Calculated properties

r²SCAN predicts that AlPd$_{2}$Y (space group Fm$\bar{3}$m) has a net spin moment of 0.00 μ_B/atom. r²SCAN gives SeI$_{2}$Br (space group Imm2) a net spin moment of 0.00 μ_B/atom. r2SCAN+rVV10 predicts that Ca$_{2}$TlAsTe$_{4}$ (space group Cmmm) has a volumetric mass density of 5.80 g cm⁻³ and a cohesive energy per atom of 3.48 eV per atom. a learned potential, which relaxed it where DFT didn't gives Co2Pd2Be3Al (space group P4/mmm) a volume V from ML-potential-only geometry optimization of 10.57 Å3/atom, a MLFF formation energy at the MLFF-optimized geometry of -0.498 eV per atom and a ΔE$_{hull}$ from MLFF-only structural relaxation of 53 meV/atom. PBEsol with the coupling to phonons predicts that Pd$_{2}$LiH (space group I4/mmm) has a Sommerfeld coefficient of 3.82 mJ/(mol K²). HSE predicts that WOSBr$_{6}$ (space group C2) has a calculated E$_{g}$ of 1.18 eV. r²SCAN gives delafossite ScAgO$_{2}$ (space group R$\bar{3}$m) a formation energy of -2.50 eV per atom. r2SCAN+D4, averaged at 300 K gives GaSeCl (space group Pnnm) an average hole effective mass of 2.47 m_0.